Calculated properties

SrZnTeO5 (C2/c); GGA-PBEsol; directionally averaged hole effective mass (harmonic mean) 1.957 m_0; highest Γ-point phonon frequency of the simulation cell 754.7 cm^-1
InNa$_{2}$SbBr$_{6}$ (R3); rev-vdW-DF2 (remark: doubtful: it includes the strain energy of another functional's geometry); heat of formation -1.22 eV atom⁻¹
PtZnSi (P4/nmm); GGA-PBEsol; density of states N(E) averaged over approximately E$_{F}$ ± 0.2 eV 0.351 states/eV per atom; orientationally averaged unscreened plasma frequency 7.221 eV; basal-plane Drude plasma energy ħω_p 7.752 eV; c-axis Drude plasma frequency 6.023 eV; ρ$_{0λ}$ averaged over transport directions 9.401 10⁻¹⁶ Ω m²; product of resistivity and electron mean free path in the ab plane 8.292 10⁻¹⁶ Ω m²
LaO (I-43m); HSE; calculated E$_{g}$ 0.00 eV [experiment: LaO (NaCl type, Fm-3m): band gap = 0 eV (metallic, no gap)]
Ni$_{3}$Fe$_{3}$Sb$_{2}$As (P$\bar{6}$); HSE (remark: not the ground state); density of states N(E) averaged over approximately E$_{F}$ ± 0.4 eV 0.296 states/eV per atom; DOS spin polarization near E$_{F}$ 0.42 %; largest single-site spin moment (m$_{max}$) 3.182 μ_B
ZnBa$_{2}$F$_{6}$ (P$\bar{3}$m1), under uniaxial strain of +0.75% in the [0001] direction; DFT-LDA; calculated E$_{g}$ 6.28 eV
Heusler SnPd$_{2}$Hf, ε$_{biax}$ = -0.8% in the (001) plane; DFT-LDA; density of states N(E) averaged over approximately E$_{F}$ ± 0.2 eV 0.398 states/eV per atom; avg. Fermi velocity v$_{F}$ 5.223 10⁵ m/s; strain energy -0.317 meV atom⁻¹; mean in-plane stress (negative in compression) 0.344 GPa
rock-salt MgSe (Fm$\bar{3}$m), ε$_{biax}$ = -3% in the (001) plane; QSGW; calculated lowest direct bandgap 4.748 eV [experiment: unstrained MgSe (zincblende, F-43m): band gap = 4.0 eV]
HfSi2GeO8 (Cmm2); RPA@r²SCAN; heat of formation -2.74 eV atom⁻¹
PbSi$_{3}$C$_{3}$Sn (Pm); HLE17; density of states N(E) averaged over approximately E$_{F}$ ± 0.2 eV 0.309 states/eV per atom
stannite SnMnCu$_{2}$S$_{4}$, ε$_{biax}$ = +1.5% in the (110) plane; GGA-PBEsol; atomic volume 19.9 A^3/atom
ordered Cd$_{0.25}$Hg$_{0.75}$S (P$\bar{4}$3m); HSE (remark: without LO-TO splitting); highest optical phonon frequency at Γ 282 cm^-1